We ran HSE06 + one-dimensional multiphonon theory on Li on Al's site in α-Al2O3 (R-3c) (net spin 2 μB at charge +2 and 1 μB at charge +1) (remark: the carrier changes its orbital on the way; from an extrapolated curve; such values missed their lab check badly, and real capture can be far faster) and found that its direct non-radiative multiphonon capture cross-section for holes at 300 K, defect initially in charge state +1 is 8.4e-21 cm², its direct non-radiative multiphonon capture cross-section for holes at 150 K, defect initially in charge state +1 is 3.7e-22 cm², its direct non-radiative multiphonon capture cross-section for holes at 450 K, defect initially in charge state +1 is 6.5e-20 cm², its direct multiphonon rate coefficient for hole capture at T = 300 K into the defect with initial charge q = +1 is 6.7e-14 cm³/s and its activation energy of the hole capture cross section near 300 K for charge state +1 is 0.13 eV.
When a pair made of a F dopant on an O site and a Ti dopant on a Hf site in monoclinic HfO2 (on the O site with 3 Hf neighbours at a mean 2.08 Å, net spin 0 μB at charge +1 and 1 μB at charge 0, in a metastable form at charge 0) is calculated with HISS + one-dimensional multiphonon theory with HSE06 coupling (remark: other routes probably dominate; depends on where the coupling is taken; such values missed their lab check badly, and real capture can be far faster), the direct nonradiative multiphonon electron capture cross section at T = 300 K, initial charge state +1 is 3.1e-19 cm².
We ran HISS + one-dimensional multiphonon theory with HSE06 coupling on a pair made of a Be dopant on a Ga site and a Mg dopant on a Ga site in hexagonal GaN (net spin 1 μB at charge -1 and 0 μB at charge -2) (remark: the pair isn't bound at some charges; from an extrapolated curve; near or past the s-wave limit, so it only shows fast capture; such values missed their lab check badly, and real capture can be far faster) and found that its direct non-radiative multiphonon capture cross-section for holes at 300 K, defect initially in charge state -2 is 1.4e-13 cm².
When a pair made of a F dopant on an O site and the Ga vacancy in β-Ga2O3 (on the Ga site with 4 O neighbours at a mean 1.84 Å and the O site with 3 Ga neighbours at a mean 1.91 Å, net spin 2 μB at charge 0 and 1 μB at charge -1) is calculated with HSE06 + one-dimensional multiphonon theory (remark: the carrier changes its orbital on the way; the host also self-traps holes; from an extrapolated curve; near or past the s-wave limit, so it only shows fast capture; such values missed their lab check badly, and real capture can be far faster), the direct non-radiative multiphonon capture cross-section for holes at 300 K, defect initially in charge state -1 is 9.3e-14 cm², the direct non-radiative multiphonon capture cross-section for holes at 150 K, defect initially in charge state -1 is 2e-13 cm², the direct non-radiative multiphonon capture cross-section for holes at 450 K, defect initially in charge state -1 is 5.6e-14 cm², the direct multiphonon rate coefficient for hole capture at T = 300 K into the defect with initial charge q = -1 is 5.6e-07 cm³/s and the activation energy of the hole capture cross section near 300 K for charge state -1 is -0.03 eV.
We ran HISS + one-dimensional multiphonon theory with HSE06 coupling on the Ta interstitial in cubic GaAs (net spin 2 μB at charge +1 and 1 μB at charge 0) (remark: other routes probably dominate; depends on where the coupling is taken; such values missed their lab check badly, and real capture can be far faster) and found that its direct nonradiative multiphonon electron capture cross section at T = 300 K, initial charge state +1 is 3.3e-17 cm².
We ran r2SCAN + one-dimensional multiphonon theory with HSE06 coupling on interstitial Ru in 4H-SiC (P63mc) (net spin 0 μB at charge +2 and 1 μB at charge +1) (remark: the carrier changes its orbital on the way; other routes probably dominate; such values missed their lab check badly, and real capture can be far faster) and found that its direct non-radiative multiphonon capture cross-section for holes at 300 K, defect initially in charge state +1 is 5.2e-24 cm².
When Au on Si's site next to Ge on Si's site in diamond cubic Si (Fd-3m) (net spin 3 μB at charge 0 and 2 μB at charge -1, in a metastable form at charge -1) is calculated with DD-r2SCAN + one-dimensional multiphonon theory with HSE06 coupling (remark: the spin is unsure; the pair isn't bound at some charges; from an extrapolated curve; other routes probably dominate; such values missed their lab check badly, and real capture can be far faster), the direct nonradiative multiphonon electron capture cross section at T = 300 K, initial charge state 0 is 1.3e-18 cm² and the direct non-radiative multiphonon capture cross-section for holes at 300 K, defect initially in charge state -1 is 1.7e-22 cm².
When a pair made of a Mg dopant on an Al site and the H interstitial in wurtzite AlN (P63mc) (net spin 1 μB at charge -1 and 0 μB at charge -2) is calculated with HISS + one-dimensional multiphonon theory with HSE06 coupling (remark: one charge is never the lowest (negative U); the pair isn't bound at some charges; from an extrapolated curve; other routes probably dominate; depends on where the coupling is taken; such values missed their lab check badly, and real capture can be far faster), the direct non-radiative multiphonon capture cross-section for holes at 300 K, defect initially in charge state -2 is 5.3e-22 cm².